Within GGA-PBEsol, ZnO (wurtzite, [V_O] = 4.17% of O sites, uncompensated) (stress-free, Zn48O46 cell, uniform polarization reversal through the layered hexagonal structure) (remark: not checked against measurements) is found to have a transition-state energy for polarization switching, relative to the initial polar state of 130.8 meV per formula unit, an energy difference between the reversed and initial states at fixed dopant positions of -0.1 meV per formula unit and a P_sp (half the switching charge along c) of 86.4 μC cm⁻². Within LDA, polar o-Hf0.5Zr0.5O2 with 6.25% of the cations replaced by Ti ((001) film at +1% biaxial strain, one quasi-random Hf15Zr15Ti2O64 cell, uniform polarization reversal with oxygen crossing the cation planes, through Pbcm) (remark: not checked against measurements) is found to have a transition-state energy for polarization switching, relative to the initial polar state of 136.2 meV per formula unit, an energy difference between the reversed and initial states at fixed dopant positions of 0.2 meV per formula unit and a P_sp (half the switching charge along c) of 68.3 μC cm⁻². Within GGA-PBEsol, ZrO2:Ba (Pca2₁, 3.12% cation-site substitution, 1.56% of O sites vacant for charge balance) ((001) film at +3% biaxial strain, one quasi-random Zr31BaO63 cell, lowest unconstrained path found for polarization reversal in 32 formula units) (remark: not checked against measurements) is found to have a transition-state energy for polarization switching, relative to the initial polar state of 34.0 meV per formula unit. polar orthorhombic (Pca21) HfO2 with Al on 6.25% of the cation sites, Ti on 3.12% of the cation sites and compensating vacancies on 1.56% of the O sites (stress-free, one quasi-random Hf29Al2TiO63 cell, uniform polarization reversal with oxygen crossing the cation planes, through Pbcm) was studied in LDA (remark: not checked against measurements), where its transition-state energy for polarization switching, relative to the initial polar state equals 143.0 meV per formula unit, its energy difference between the reversed and initial states at fixed dopant positions equals 11.3 meV per formula unit and its P_sp (half the switching charge along c) equals 72.3 μC cm⁻². Within r²SCAN, HfO2:Mn (Pca2₁, 6.25% cation-site substitution, 3.12% of O sites vacant for charge balance) (stress-free, one quasi-random Hf30Mn2O62 cell, uniform polarization reversal with oxygen crossing the cation planes, through Pbcm) (remark: not checked against measurements) is found to have a transition-state energy for polarization switching, relative to the initial polar state of 161.6 meV per formula unit, an energy difference between the reversed and initial states at fixed dopant positions of 0.1 meV per formula unit and a P_sp (half the switching charge along c) of 66.1 μC cm⁻². Within HSE06 on r²SCAN+rVV10 geometries, polar orthorhombic (Pca21) Hf0.5Zr0.5O2 with Be on 3.12% of the cation sites and compensating vacancies on 1.56% of the O sites (stress-free, one quasi-random Zr16Hf15BeO63 cell, lowest unconstrained path found for polarization reversal in 32 formula units) (remark: not checked against measurements) is found to have a transition-state energy for polarization switching, relative to the initial polar state of 30.6 meV per formula unit. Within r²SCAN+rVV10, polar o-HfO2 co-doped on the cation sublattice with La (12.5%) and Nb (12.5%) (stress-free, one quasi-random Hf24La4Nb4O64 cell, uniform polarization reversal through the tetragonal structure) (remark: not checked against measurements) is found to have a transition-state energy for polarization switching, relative to the initial polar state of 27.7 meV per formula unit, an energy difference between the reversed and initial states at fixed dopant positions of -10.2 meV per formula unit and a P_sp (half the switching charge along c) of 50.4 μC cm⁻². Within HSE06 on r²SCAN+rVV10 geometries, wurtzite-structure ZnO with an overall cation-site Mg fraction of 25% and the dopants filling adjacent cation layers along c in turn (stress-free, Zn36Mg12O48 cell, uniform polarization reversal through the layered hexagonal structure) (remark: not checked against measurements) is found to have a transition-state energy for polarization switching, relative to the initial polar state of 83.9 meV per formula unit. Within r²SCAN, polar orthorhombic (Pca21) ZrO2 with Sr on 3.12% of the cation sites and compensating vacancies on 1.56% of the O sites ((001) film at -2% biaxial strain, one quasi-random Zr31SrO63 cell, uniform polarization reversal with the polar and spacer layers swapping roles) (remark: not checked against measurements) is found to have a transition-state energy for polarization switching, relative to the initial polar state of 50.8 meV per formula unit, an energy difference between the reversed and initial states at fixed dopant positions of 26.7 meV per formula unit and a P_sp (half the switching charge along c) of 53.6 μC cm⁻². Hf0.5Zr0.5O2:Er (Pca2₁, 12.5% cation-site substitution, 3.12% of O sites vacant for charge balance) (stress-free, one quasi-random Hf14Zr14Er4O62 cell, uniform polarization reversal with oxygen crossing the cation planes, through Pbcm) was studied in HSE06 on r²SCAN+rVV10 geometries (remark: not checked against measurements), where its transition-state energy for polarization switching, relative to the initial polar state equals 191.8 meV per formula unit. Hf0.5Zr0.5O2:Sc (Pca2₁, 6.25% cation-site substitution, 1.56% of O sites vacant for charge balance) ((111) film at -1% biaxial strain, one quasi-random Hf15Zr15Sc2O63 cell, uniform polarization reversal through the tetragonal structure) was studied in r²SCAN+rVV10 (remark: not checked against measurements), where its transition-state energy for polarization switching, relative to the initial polar state equals 47.3 meV per formula unit, its energy difference between the reversed and initial states at fixed dopant positions equals 5.5 meV per formula unit, its P_sp (half the switching charge along c) equals 52.0 μC cm⁻² and its spontaneous polarization along the film normal equals 30.6 μC cm⁻². Within r²SCAN, polar o-Hf0.5Zr0.5O2 co-doped on the cation sublattice with Gd (12.5%) and Nb (12.5%) (stress-free, one quasi-random Hf12Zr12Gd4Nb4O64 cell, uniform polarization reversal through the tetragonal structure) (remark: not checked against measurements) is found to have a transition-state energy for polarization switching, relative to the initial polar state of 25.2 meV per formula unit, an energy difference between the reversed and initial states at fixed dopant positions of -5.9 meV per formula unit and a P_sp (half the switching charge along c) of 49.4 μC cm⁻². Within HSE06 on r²SCAN+rVV10 geometries, ZrO2:Ni (Pca2₁, 6.25% cation-site substitution, 3.12% of O sites vacant for charge balance) (stress-free, one quasi-random Zr30Ni2O62 cell, uniform polarization reversal with oxygen crossing the cation planes, through Pbcm) (remark: not checked against measurements) is found to have a transition-state energy for polarization switching, relative to the initial polar state of 166.9 meV per formula unit. Within LDA, polar orthorhombic (Pca21) ZrO2 with Ce on 6.25% of the cation sites ((001) film at +1% biaxial strain, one quasi-random Zr30Ce2O64 cell, uniform polarization reversal through the tetragonal structure) (remark: not checked against measurements) is found to have a transition-state energy for polarization switching, relative to the initial polar state of 33.0 meV per formula unit, an energy difference between the reversed and initial states at fixed dopant positions of 2.5 meV per formula unit and a P_sp (half the switching charge along c) of 50.5 μC cm⁻². Within r²SCAN+rVV10, ZrO2:Mg (Pca2₁, 3.12% cation-site substitution, 1.56% of O sites vacant for charge balance) (stress-free, one quasi-random Zr31MgO63 cell, uniform polarization reversal with the polar and spacer layers swapping roles) (remark: not checked against measurements) is found to have a transition-state energy for polarization switching, relative to the initial polar state of 41.2 meV per formula unit, an energy difference between the reversed and initial states at fixed dopant positions of 19.1 meV per formula unit and a P_sp (half the switching charge along c) of 50.1 μC cm⁻². wurtzite Ga0.75Sc0.25N with La on 2.08% of the cation sites (stress-free, one quasi-random Ga35Sc12LaN48 cell, uniform polarization reversal through the layered hexagonal structure) was studied in r²SCAN (remark: not checked against measurements), where its transition-state energy for polarization switching, relative to the initial polar state equals 280.9 meV per formula unit, its energy difference between the reversed and initial states at fixed dopant positions equals 7.0 meV per formula unit and its P_sp (half the switching charge along c) equals 119.8 μC cm⁻².